Simulation summary

Compound & Space group & Theory & Remark & Mixing energy relative to Cs2Na2TiTe4 and Rb2Na2TiTe4 in the C222 structure [meV/atom] \\
\hline
CsRbNa2TiTe4 & P2 & HSE06 & doubtful: it includes the strain energy of another functional's geometry & -1.578 \\